| compound | space group | case | theory | lowest optical-branch frequency at the BZ center (negative for an imaginary mode) [cm⁻¹] |
|---|---|---|---|---|
| CF5NS2 | P-1, triclinic | at 3 GPa | rVV10 | 56.38 |